Mg<sub>2</sub>SnGeN<sub>4</sub> in Pc, #7; r2SCAN; volume: 12.8 Å3/atom
LaAgOTe in R-3m, #166; r2SCAN; G: 31 GPa; Young's modulus of elasticity: 81 GPa
SnS in Ama2, #40; HSE06+D3; calculated energy band gap: 0.35 eV; vs experiment: SnS (orthorhombic, Pnma): band gap = 1.11 eV (single crystal, 77 K, indirect, optical absorption)
ZrTiFe<sub>4</sub> in F-43m, #216; phonons alone in PBEsol, with the spins held in order, at 300 K; phonon-limited electrical resistivity at 300 K: 34.77 micro-ohm cm; electron MFP for e-ph scattering ℓ<sub>e</sub>-ph(300 K): 3.9 nm